Computed values

[DFT (r2SCAN)] (11-20)-oriented intermetallic RuPt surface [R-3m, No. 166], 6.8 Å thin film: work function = 4.91 eV